formula & space group & case & functional & result \\
\hline
Bi$_{2}$TaVO$_{8}$ & P2/c, monoclinic & (2+2) SL & SevenNet-0 (machine-learned potential) & bulk modulus 122 GPa \\
FrCsPtH$_{2}$ & I4mm, tetragonal & (1+1) SL & PBEsol & energy of formation -0.27 eV per atom \\